Simulation summary

| Compound | Space group | Case | Functional | Remark | Result |
|---|---|---|---|---|---|
| ZnGeO3 | R-3 | - | r²SCAN | - | density 6.144 g/cm³; average distance from each atom to its closest neighbor 1.870 angstrom; cell length a 5.026 angstrom; lattice parameter c 27.58 angstrom; mean radius of the first coordination shell around the germanium site 1.869 angstrom |
| lead tantalum oxide (Pb2TaO4) | #139 | - | HSE03 | - | computed bandgap 0.00 eV |
| iron manganese silicide (FeMn2Si2) | #71 | - | PBEsol | without LO-TO splitting | top zone-centre optical mode 531 cm⁻¹ |
| ordered Cd0.75Zn0.25S0.5Te0.5 | #160 | (0001) plane strained biaxially by +1% | optB88-vdW | - | computed bandgap 0.00 eV |